Calculated properties

Cu2V2O7 (space group Fdd2), (110) surface by RPBE (remark: relaxed again to an a axis 6% longer than its try's) → O adsorption energy (RPBE) 3.09 eV, Cl adsorption energy (RPBE) 0.76 eV, difference in energy of adsorption (O minus Cl) at the GGA-RPBE level 2.33 eV
La$_{2}$Rh$_{4}$Sb$_{3}$ (space group Cmce, no. 64), (111)-oriented surface by RPBE → O adsorption energy (RPBE) -1.46 eV, N adsorption energy (RPBE) 0.28 eV, difference in energy of adsorption (N minus O) at the GGA-RPBE level 1.742 eV
BiPr$_{2}$Sn$_{3}$ (space group Amm2, no. 38) by RPBE → O adsorption energy (RPBE) -1.06 eV, DFT-RPBE CO adsorption energy -0.59 eV, O adsorption energy minus CO adsorption energy (RPBE) -0.47 eV
Ge$_{2}$Hf$_{3}$ (space group P4/mbm, no. 127), (211)-oriented surface by RPBE → O adsorption energy (RPBE) -2.876 eV
Ag$_{5}$Al$_{5}$La$_{2}$ (space group Pmmm, no. 47) by RPBE → O adsorption energy (RPBE) -2.40 eV
Sc2O (space group I41/amd), (001) surface by RPBE → O adsorption energy (RPBE) -3.39 eV
BeHf$_{6}$N$_{4}$ (space group Cmcm, no. 63), (130)-oriented surface by RPBE → O adsorption energy (RPBE) -2.923 eV
AlCoFe$_{6}$ (space group P4/mmm, no. 123), (112)-oriented surface, slab: large by RPBE → O adsorption energy (RPBE) -0.78 eV
L12 AlCu$_{3}$, (111)-oriented surface by RPBE → O adsorption energy (RPBE) 0.09 eV, DFT-RPBE CO adsorption energy -0.38 eV, O adsorption energy minus CO adsorption energy (RPBE) 0.47 eV
Fe$_{5}$Ga$_{2}$Mn$_{5}$ (space group C2/m, no. 12), (001)-oriented surface by RPBE → O adsorption energy (RPBE) -1.59 eV, C adsorption energy (RPBE) 0.58 eV, difference in energy of adsorption (C minus O) at the GGA-RPBE level 2.167 eV
Ag$_{5}$Pt$_{4}$ (space group I4/mmm, no. 139), (301)-oriented surface by RPBE → O adsorption energy (RPBE) 1.471 eV, DFT-RPBE OOH adsorption energy 3.93 eV, O adsorption energy minus OOH adsorption energy (RPBE) -2.46 eV
aluminium, (111)-oriented surface by RPBE → O adsorption energy (RPBE) -1.602 eV
SiTeY$_{2}$ (space group R-3m, no. 166), (10-14)-oriented surface by RPBE → O adsorption energy (RPBE) -1.25 eV, DFT-RPBE CH$_{3}$ adsorption energy 0.90 eV, O adsorption energy minus CH$_{3}$ adsorption energy (RPBE) -2.15 eV
In2Ir2O7 (space group Fd-3m), (111) surface by RPBE → O adsorption energy (RPBE) 1.221 eV, DFT-RPBE OOH adsorption energy 2.97 eV, O adsorption energy minus OOH adsorption energy (RPBE) -1.75 eV
Al$_{4}$CoFe$_{3}$ (space group I4/mmm, no. 139), (101)-oriented surface, slab: large by RPBE → O adsorption energy (RPBE) -0.774 eV
fluorite-type platinum dialuminide, (110)-oriented surface, slab: large by RPBE → O adsorption energy (RPBE) -1.491 eV
chromium(III) phosphide (space group Pnma, no. 62), (101)-oriented surface by RPBE → O adsorption energy (RPBE) 0.15 eV, C adsorption energy (RPBE) 2.98 eV, difference in energy of adsorption (C minus O) at the GGA-RPBE level 2.82 eV
Hf$_{5}$N$_{6}$Zr (space group C2/m, no. 12) by RPBE → O adsorption energy (RPBE) -1.25 eV
MnFeGa (space group Pnma), (210) surface by RPBE → O adsorption energy (RPBE) -0.433 eV
C$_{2}$Nb$_{4}$Si (space group Cmcm, no. 63), (130)-oriented surface by RPBE → O adsorption energy (RPBE) -2.012 eV
AsBaPbPd$_{2}$ (space group I4/mmm, no. 139), (114)-oriented surface by RPBE → O adsorption energy (RPBE) 0.65 eV, C adsorption energy (RPBE) 2.98 eV, difference in energy of adsorption (C minus O) at the GGA-RPBE level 2.329 eV
GaO$_{2}$Sb (space group P6$_{3}$/mmc, no. 194), (10-10)-oriented surface by RPBE → O adsorption energy (RPBE) 0.81 eV, Cl adsorption energy (RPBE) -0.63 eV, difference in energy of adsorption (O minus Cl) at the GGA-RPBE level 1.43 eV
perovskite SrIrO3 (space group Pnma), (100) surface by RPBE → O adsorption energy (RPBE) 1.403 eV
Ba$_{2}$IrO$_{5}$ (space group Pnma, no. 62), (001)-oriented surface by RPBE → O adsorption energy (RPBE) 2.70 eV, Cl adsorption energy (RPBE) -0.05 eV, difference in energy of adsorption (O minus Cl) at the GGA-RPBE level 2.76 eV
LaNi2As2 (space group P4/nmm), (100) surface, slab: large by RPBE → O adsorption energy (RPBE) -1.212 eV
Cu$_{3}$GePd$_{4}$ (space group I4/mmm, no. 139), (100)-oriented surface by RPBE → O adsorption energy (RPBE) 1.15 eV, DFT-RPBE CO adsorption energy -0.97 eV, O adsorption energy minus CO adsorption energy (RPBE) 2.12 eV
molybdenum boron carbide (space group Cmcm, no. 63), (010)-oriented surface by RPBE → O adsorption energy (RPBE) 0.01 eV, C adsorption energy (RPBE) 2.80 eV, difference in energy of adsorption (C minus O) at the GGA-RPBE level 2.79 eV
AsErTe (space group Pnma, no. 62), (101)-oriented surface by RPBE → O adsorption energy (RPBE) -0.35 eV, DFT-RPBE CO adsorption energy -0.39 eV, O adsorption energy minus CO adsorption energy (RPBE) 0.04 eV
Ni$_{2}$P$_{2}$Pr (space group I4/mmm, no. 139), (103)-oriented surface by RPBE → O adsorption energy (RPBE) -0.59 eV, N adsorption energy (RPBE) 0.09 eV, difference in energy of adsorption (N minus O) at the GGA-RPBE level 0.688 eV
Co$_{12}$P$_{7}$Y$_{2}$ (space group P-6, no. 174), (12-31)-oriented surface by RPBE → O adsorption energy (RPBE) -0.898 eV
cubic perovskite strontium ferrate(IV), (100)-oriented surface by RPBE → O adsorption energy (RPBE) 2.47 eV
Heusler Pd$_{2}$ScSn, (110)-oriented surface by RPBE → O adsorption energy (RPBE) -1.12 eV, DFT-RPBE CO adsorption energy -1.00 eV, O adsorption energy minus CO adsorption energy (RPBE) -0.115 eV